Compound; Space group; Case; Theory; Electron effective mass [m_0]
SbOBr; P4/nmm; +4.5% biaxial strain in the (001) plane, other dimensions held; r²SCAN+rVV10; 0.34